Crystal; Space group; System; Method; Result
Ti₄C₂SSe; P-6m2; -; r²SCAN; mean density of states in a window of roughly ±0.4 eV centred on E_F 0.312 states/eV per atom
Ca₂Rh₃As; R-3m; -; revTPSS; mean density of states in a window of roughly ±0.4 eV centred on E_F 0.555 states/eV per atom
HfZr3STe7; P3m1; Y substituting for Hf, 1 in 4; r2SCAN+D3(BJ)-ATM; mean density of states in a window of roughly ±0.4 eV centred on E_F 0.196 states/eV per atom
Zr₃Pt₂AuAl₃; P31m; neutral Au antisite on the Al site (Au_Al), 54-atom cell; r2SCAN+SOC; mean density of states in a window of roughly ±0.4 eV centred on E_F 0.508 states/eV per atom
PdNiCuIn₂; P3m1; neutral native Pd interstitial (Pdᵢ), 30-atom cell; DFT-LDA; mean density of states in a window of roughly ±0.4 eV centred on E_F 0.438 states/eV per atom
MgCu₂Zn₁₀; P-1; Co on the Cu site (Co_Cu) (site 2 of 2), 1 in 4; GGA-PBEsol; mean density of states in a window of roughly ±0.4 eV centred on E_F 0.313 states/eV per atom
Ca2RhPt3Si4; C222; -; HSEsol; mean density of states in a window of roughly ±0.4 eV centred on E_F 0.276 states/eV per atom
Pd3Ni7; C2/m; neutral Pd vacancy (next to 10 Ni and 2 Pd), 30-atom cell; GGA-PBEsol; "mean density of states in a window of roughly ±0.4 eV centred on E_F 1.501 states/eV per atom; spin polarisation of the electronic states near the Fermi level -63.49 %; highest spin moment of any atom 0.765 μ_B"
ScAu2Al; Fm-3m; Ga substituting for Al, 1 in 8; r²SCAN; mean density of states in a window of roughly ±0.4 eV centred on E_F 0.391 states/eV per atom
Sr₂Cu₃Al₆; P31m; -; r²SCAN; mean density of states in a window of roughly ±0.4 eV centred on E_F 0.408 states/eV per atom
La₂Pt₂GaGe₅; Amm2; -; WC; mean density of states in a window of roughly ±0.4 eV centred on E_F 0.324 states/eV per atom
Pt3Cu8; C2/m; neutral Cu-on-Pt antisite (next to 11 Cu and 1 Pt), 33-atom cell; r²SCAN; mean density of states in a window of roughly ±0.4 eV centred on E_F 0.320 states/eV per atom